Computed values

## HgO2Zn (space group I-42d)
r2SCAN with spin-orbit coupling results
inversion energy by r2SCAN (negative if inverted): -0.77 eV

## Ba2ISb (space group R-3m)
r2SCAN+rVV10 results
magnetic moment: 0.00 μB per atom

## B3C5Li4 (space group Cmm2)
r2SCAN results
magnetic moment: 0.00 μB per atom

## Ge4Te3Se (space group P2/c)
HSE06 results
least vertical distance from the electrons' band to the next, near its edge, in HSE06, up to 5 eV: 0.01 eV
mean mass of the heavier carrier in HSE06: 0.13 mₑ
contrast between the electrons' and the holes' directions in HSE06: 9.6

## F5Hg2Te (space group Cm)
r2SCAN+rVV10 results
volume: 18.3 Å³ per atom

## Mn2Ga3CrO8 (space group R-3m)
r2SCAN+U results
shear modulus: 69 GPa
Young's modulus: 185 GPa

## CN3Ta4 (space group P-6m2)
r2SCAN results
phonon-limited resistivity at 300 K: 24.5 μΩ cm

## Hf2Ir3TiZn3 (space group Cmcm), (010)-oriented surface
r2SCAN results
surface energy: 1.82 J/m²